First-principles data

Q: What does HSE06 give for CdHg₄S₃Te₂ in R3m, rhombohedral?
A: The volume is 29.5 Å3/atom.

Q: What does HSE06 give for CdMgS2 in P4/mmm?
A: The volume is 19.1 Å3/atom.

Task: estimate the HSE06 result for Cd2Sn3O8 in C2/m (at 4.5 GPa).
Answer: volume 13.1 Å3/atom

Task: estimate the LDA result for Si₃Sb₄ in Fd-3m, cubic.
Answer: volume 25.2 Å3/atom

Q: What does PET-OMat-S+D3(BJ) (machine-learned potential) give for ZrSe₂ in R-3m, rhombohedral ((0001) plane strained biaxially by -0.75%)?
A: The volume is 24.8 Å3/atom.

Q: What does r2SCAN give for Au₂Ni₄In₂BC in I4/mmm, tetragonal?
A: The volume is 13.4 Å3/atom.

Q: What does r2SCAN give for InGa₃P₃Sb in Pm, monoclinic?
A: The volume is 23.7 Å3/atom.

Q: What does PET-MAD-S 1.6 (machine-learned potential) give for CsAuZnSe2 in Cmme?
A: The volume is 29.3 Å3/atom.

Task: estimate the rev-vdW-DF2 result for AuPbBi in F-43m, cubic.
Answer: volume 29.7 Å3/atom

Q: What does r2SCAN give for NbV₄W in F-43m, cubic?
A: The volume is 14.6 Å3/atom.

Q: What does TM give for KLaHgBr₆ in P312, trigonal (P = 1 GPa)?
A: The volume is 34.4 Å3/atom.

Q: What does PBEsol give for Cd₃HgS₂Se₂ in R3m, rhombohedral ((10-10) plane strained biaxially by +3%)?
A: The volume is 27.2 Å3/atom.